DFT results

formula	system	theory	remark	harmonic O-H stretch wavenumber [cm-1]	O-H bond length [Å]	Bader charge of H [e]
H_i in a-In-Ta-O (In:Ta = 5:1)	in charge state +1, bonded as H–O(In)3 with O–In distances 2.17, 2.18, 2.26 Å, next O 1.72 Å from H	r2SCAN	a learned potential made the glass; this method's wavenumbers just missed their lab check	3426	0.979	0.61
interstitial hydrogen in amorphous indium gallium zinc oxide (In:Ga:Zn = 1:1:4)	q = +1, O–H group with O–Zn = 2.03, 2.12 Å, O–In = 2.14 Å, H···O = 1.67 Å to the next O	r2SCAN	a learned potential made the glass; this method's wavenumbers just missed their lab check	3083	0.995	0.61
H_i in a-In-Sn-O (In:Sn = 9:1)	charge state +1, H forms a hydroxyl on an O with one Sn (2.15 Å) and two In neighbours (2.16, 2.34 Å), nearest other O 1.52 Å from H	r2SCAN	a learned potential made the glass; this method's wavenumbers just missed their lab check	2505	1.028	0.64